We ran r²SCAN+rVV10 on the ligand transfer F* + Al(CH3)2(OCH3) → OCH3* + AlF(CH3)2, which hands OCH3 to a top Zr atom (originally bonded to 6 F) on β-ZrF4(100) surface (1.54 nm² surface cell) and found that its length of the newly formed O-Zr bond in the product is 1.86 Å.